Simulation summary

TaSiP [P4/nmm, no. 129] | GGA-PBEsol (remark: without LO-TO splitting) | maximum zone-center phonon frequency (no LO-TO splitting) 474 1/cm
hexagonal Ge$_2$Bi$_2$Te$_5$, (0001) plane strained biaxially by -2.4% | r²SCAN | electron effective mass m* 0.16 m_e
Ru$_2$Ag$_2$Co [R3m, no. 160], ↑↑↓ | WC | density of states within about 0.4 eV of the Fermi energy 0.939 states/eV per atom | degree of spin polarisation around E$_F$ -6.42 % | largest atomic spin magnetic moment 1.649 μB | energy referenced to the solution from a parallel initial spin alignment -1.852 meV per Co atom
CaCO$_3$ [R32, no. 155] | r²SCAN | calculated band gap 5.70 eV
In4NPAs2 [P-4m2] | BEEF-vdW | calculated band gap 0.00 eV
Mg$_2$CdO$_3$ [P2/m, no. 10] | r²SCAN | ΔE$_f$ -2.33 eV per atom
Ca$_3$CoNb$_2$O$_9$ [P$\bar{3}$m1, no. 164] | PBEsol+DMFT | largest long-lived d-shell local moment in the paramagnetic state 2.794 μB | largest instantaneous d-shell moment m$_{inst}$ 2.842 μB
ZrPd$_2$In [P4/mmm, no. 123] | GGA-PBEsol | ΔE$_f$ -0.62 eV per atom
In$_3$AlP$_2$Sb$_2$ [Amm2, no. 38] | DFT-LDA (remark: doubtful: it includes the strain energy of another functional's geometry) | ΔE$_f$ -0.13 eV per atom
YAgCd [C2/m] | SCAN+rVV10 | ΔE$_f$ -0.40 eV per atom
ScSn$_2$TaO$_6$ [Fm$\bar{3}$m, no. 225] | SCAN+rVV10 | spectral reflectance at 589 nm 24.78 % | 589 nm refractive index 2.982 | k (589 nm) 0.018 | 193 nm refractive index 1.996 | k (193 nm) 2.231
SrCuPb [P6$_3$/mmc, no. 194] | GGA-PBEsol | density of states within about 0.2 eV of the Fermi energy 0.836 states/eV per atom
TiRuO3 [R-3m] | r²SCAN | magnetic moment per atom 0.00 μ_B/atom
ScPd$_2$Ga$_4$ [R$\bar{3}$m, no. 166], ε_[11$\bar{2}$0] = -2%, uniaxial | vdW-DF-C09 | density of states within about 0.2 eV of the Fermi energy 0.370 states/eV per atom
Pb$_3$In$_2$Zn$_2$P$_4$ [P$\bar{3}$m1, no. 164], same cell size and shape as Pb$_3$Ag$_2$Zn$_2$P$_4$ | r²SCAN | average nearest-neighbor distance 2.653 Å | mean distance d$_{avg}$ of the 3 nearest atoms from the In site 2.672 Å
ScMn$_2$B$_6$ [Immm, no. 71], NM calculation | LAK | density of states within about 0.4 eV of the Fermi energy 0.450 states/eV per atom